| Crystal | Space group | Case | Functional | Remark | ¹²¹Sb principal hyperfine coupling constant of smallest magnitude [MHz] | ¹²¹Sb HFC tensor principal value (intermediate in magnitude) [MHz] | ¹²¹Sb A-tensor eigenvalue with the largest absolute value [MHz] |
|---|---|---|---|---|---|---|---|
| diamond-cubic germanium | Fd-3m | Sb–vacancy pair (E center), at the measured lattice, charge -1, spin 1, about C3v symmetry, nucleus: Sb with 3 Ge at 2.66 Å, part of the defect, 3.36 Å from the atom with the most spin | HSE06 | the ground state is unsure; probably depends on the cell's size; the isotropic part lacks core polarization | -27.4 | -32.8 | -32.8 |
| rutile tin dioxide | - | defect pair of Sb incorporated on the Sn sublattice and Zn incorporated on the Sn sublattice, charge +1, spin 1, about C1 symmetry, nucleus: Sb with 6 O at 1.94 to 2.03 Å, part of the defect, 4.97 Å from the atom with the most spin | HSE06 | the isotropic part lacks core polarization | -2.78 | -3.26 | -3.44 |